DFT results

Compound, Space group, Method, V/N [Å³/atom]
orthorhombic Ni2Te2W, Pnma, r²SCAN, 20.2